clean (0001) surface of β-Si3N4, N atom (in C2H6N; bonded to 2 C, and to Si of the surface) of the adsorbed product of the step SiMe3(NMe2) → SiMe3* + NMe2*, coverage 0.67 × 10¹⁴ cm⁻² | HSE06 ΔSCF on r²SCAN+rVV10 geometries (remark: not checked against measurements; the surface is metastable, as it has a lower form; the product may have lower forms) | N 1s binding energy shift vs. N bound to 2 C and Si in gas-phase DMATMS 0.01 eV
Si2N2O [Cmc21], vacancy of Si, charge -4, atom: N with 2 Si at 1.59 Å, 1.6 Å from the defect | HSE06 ΔSCF on r²SCAN geometries (remark: such values missed their lab check) | N 1s core-level shift relative to the perfect crystal -5.68 eV
HfO2(-111) (monoclinic, hydroxylated, 2.3 terminal OH nm⁻² + 2.3 bridging OH nm⁻²), N atom (in C10H31N5Ta; bonded to H, 2 C and Ta; donating an H bond to O) of reacted Ta(NMe2)5 (turned into C10H31N5Ta (with H from the slab, on Hf and O)), coverage 0.76 × 10¹⁴ cm⁻² | PBEsol ΔSCF on r²SCAN+rVV10 geometries (remark: not checked against measurements; other products may be lower) | core-level N 1s binding-energy shift (relative to N bonded to 2 C and Ta in gaseous Ta(NMe2)5, the mean over its unlike such atoms) 1.59 eV
α-cristobalite SiO2 (101) with silanol number αOH = 4.9 nm⁻² (single silanols), N atom (in C4H12NSi; bonded to 2 C and Si; accepting an H bond from O) of the adsorbed product of the step O-H* + SiH2(NEt2)2 → O-SiH2(NEt2)* + HNEt2, coverage 0.61 × 10¹⁴ cm⁻² | PBEsol ΔSCF on r²SCAN+rVV10 geometries (remark: not checked against measurements; the product may have lower forms) | core-level N 1s binding-energy shift (relative to N bonded to 2 C and Si in gaseous SiH2(NEt2)2) 0.88 eV
(0001) face of ruthenium with 25% of its hcp hollows filled by oxygen in a 2×2 superstructure, N atom (bonded to N, and to Ru of the surface) of intact adsorbed N2O, coverage 0.99 × 10¹⁴ cm⁻² | RPBE ΔSCF on r²SCAN+rVV10 geometries (remark: not checked against measurements; at best metastable, as a reacted form is lower) | shift in the nitrogen 1s binding energy with respect to nitrogen bonded to nitrogen in gaseous N2O, once the adsorbate-free surface's work function is added -2.93 eV
wurtzite aluminum nitride, C interstitial, charge -2, atom: N with 1 C at 1.54 Å and 3 Al at 1.76 to 1.90 Å, 1.5 Å from the defect | r²SCAN ΔSCF (remark: such values missed their lab check) | N 1s core-level shift relative to the perfect crystal -2.25 eV | initial-state component of the nitrogen 1s XPS chemical shift, referenced to the defect-free host -2.19 eV | final-state contribution to the N 1s core-level shift relative to the perfect crystal -0.06 eV
diamond cubic silicon [Fd-3m, #227], N-vacancy complex (V_{Si}–N_{Si}), charge +1, atom: N with 3 Si at 1.84 Å, part of the defect | r²SCAN ΔSCF (remark: such values missed their lab check; one k-point can split like atoms by about 0.3 eV) | N 1s core-level shift with respect to N_Si in the -1 charge state 0.84 eV | N 1s initial-state CLS vs. N_Si (q = -1) 0.65 eV | N 1s XPS shift due to final-state effects (referenced to nitrogen substituting for silicon in the -1 charge state) 0.19 eV
a-InGaZnO4 with OH coverage of 6.9 nm⁻², N atom (bonded to 2 C and Ta, and to Ga of the surface) of intact adsorbed Ta(NMe2)5, coverage 0.86 × 10¹⁴ cm⁻² | r²SCAN ΔSCF on r²SCAN+rVV10 geometries (remark: not checked against measurements; one small patch, and a learned potential made the glass; the surface is metastable, as it has a lower form; at best metastable, as a reacted form is lower) | core-level N 1s binding-energy shift (relative to N bonded to 2 C and Ta in gaseous Ta(NMe2)5, 1.45, 1.45 and 2.04 Å from its heavy neighbours) 0.16 eV | initial-state part of the N 1s shift (relative to N bonded to 2 C and Ta in gaseous Ta(NMe2)5, 1.45, 1.45 and 2.04 Å from its heavy neighbours) 1.01 eV | final-state (screening) part of the N 1s shift (relative to N bonded to 2 C and Ta in gaseous Ta(NMe2)5, 1.45, 1.45 and 2.04 Å from its heavy neighbours) -0.85 eV
clean (110) surface of molybdenum, N atom (bonded to 3 Si, and to Mo of the surface) of intact adsorbed trisilylamine, coverage 0.89 × 10¹⁴ cm⁻² | RPBE ΔSCF on r²SCAN+rVV10 geometries (remark: not checked against measurements; partly dissociated, with a bond stretched by over 18%; at best metastable, as a reacted form is lower) | ΔBE(N 1s) vs. N bonded to 3 Si in gas-phase SiH3(NSi2H6), after adding the work function Φ of the adsorbate-free surface -1.95 eV